DFT results

[r2SCAN] intermetallic ScAg2Al (Fm-3m), Si at infinite dilution (remark: it replaces Ag): ΔH_sol at saturation = 0.90 eV, relaxation volume ΔV_rel = -2.7 Å³ per solute atom
[r2SCAN] intermetallic CaLa2Mg3 (P4/mmm), Mn at infinite dilution (remark: it replaces Mg): ΔH_sol at saturation = 0.31 eV, relaxation volume ΔV_rel = -8.5 Å³ per solute atom, magnetic moment of the solute atom = 4.5 μ_B
[r2SCAN] full-Heusler Co2FeGe, Sb at infinite dilution (remark: it replaces Ge): ΔH_sol at saturation = 0.99 eV, relaxation volume ΔV_rel = 8.1 Å³ per solute atom
[r2SCAN] Ta3AlC2 (P63/mmc), dilute Si solute (remark: it replaces Al): ΔH_sol at saturation = 0.52 eV, relaxation volume ΔV_rel = -2.8 Å³ per solute atom
[r2SCAN] orthorhombic PtSi (Pnma), dilute Sb solute (remark: it replaces Si): ΔH_sol at saturation = 1.61 eV, relaxation volume ΔV_rel = 10.2 Å³ per solute atom
[r2SCAN] intermetallic HfMn6Sn6 (P6/mmm), Se at infinite dilution (remark: it replaces Sn): ΔH_sol at saturation = 1.16 eV, relaxation volume ΔV_rel = 1.9 Å³ per solute atom
[r2SCAN] Ti3O (titanium oxide) (P-31c), Si at infinite dilution (remark: it replaces Ti): ΔH_sol at saturation = 2.36 eV, relaxation volume ΔV_rel = 0.2 Å³ per solute atom
[r2SCAN] trigonal V6C5, Rh at infinite dilution (remark: it replaces V): ΔH_sol at saturation = 1.83 eV, relaxation volume ΔV_rel = 2.5 Å³ per solute atom